MnNa2F6 in C2/m, #12, in the unit cell of Ag2MnF6 / vdW-DF-C09 / calculated bandgap 2.24 eV
C16H12O2Se9 in P-1, #2 / LDA / directional harmonic mean hole mass ⟨1/m_h*⟩⁻¹ 1.755 m_0